Q: What does DFT (r2SCAN) give for RhF3(01-12) surface [R-3c, #167] (terminated by half a layer of F, with F and Rh beneath, from the bulk band edges)?
A: The electron affinity is 6.84 eV.

Q: What does hybrid DFT (HSE06) give for LaCuMgSe3(001) surface [P2_1/m, #11] (Se-terminated, with MgSe beneath, from the bulk band edges)?
A: The electron affinity is 4.04 eV.

Task: estimate the hybrid DFT (HSE06) result for K2Ni(H2P2O7)2·2H2O(001) surface [P-1, #2] (O-terminated, with H, O and HO beneath, from the bulk band edges).
Answer: electron affinity 1.92 eV

Q: What does hybrid DFT (HSE06) give for ordered CuInSe0.5S1.5(110) surface [C2, #5] (Cu-terminated, with S beneath, from the bulk band edges)?
A: The electron affinity is 4.63 eV.

Task: estimate the r²SCAN+rVV10 result for Mg2MnTe3(010) surface [Cc, #9] (Mg2Te2-terminated, with MgMnTe2 beneath, from the bulk band edges).
Answer: electron affinity 3.40 eV

Task: estimate the DFT (r2SCAN) result for LaYV2O8(101) surface [I-4m2, #119] (La-terminated, with 2 O beneath, from the bulk band edges).
Answer: electron affinity 1.88 eV

Q: What does r²SCAN+rVV10 give for the (001) surface of UO2(SeO3) [P21/m] (ending in Se over 2 O, from the bulk band edges)?
A: The electron affinity is 4.88 eV.

Q: What does hybrid DFT (HSE06) give for BaMgNiF6(10-10) surface [P-31c, #163] (terminated by half a layer of Ba2F4, with MgNi beneath, from the bulk band edges)?
A: The electron affinity is 0.94 eV.